Within r²SCAN, GdF3 (Pnma) (at 300 K) is found to have a lattice thermal conductivity within one 100 nm grain (a) of 3.4 W/(m K), a lattice thermal conductivity within one 100 nm grain (b) of 3.3 W/(m K) and a lattice thermal conductivity within one 100 nm grain (c) of 2.6 W/(m K).
Al4Sr3O9 (P-1) (at 600 K) was studied in r²SCAN, where its lattice thermal conductivity within one 100 nm grain (a) equals 1.4 W/(m K), its lattice thermal conductivity within one 100 nm grain (b) equals 1.8 W/(m K) and its lattice thermal conductivity within one 100 nm grain (c) equals 1.8 W/(m K).